Simulation summary

With SCAN+rVV10, we obtain for Hf2Ti2N4SO (space group Amm2) (remark: doubtful: the cell and its end members may not have kept one structure) a mixing energy relative to HfTiN2O and HfTiN2S in the I4mm structure of 69.53 meV per atom.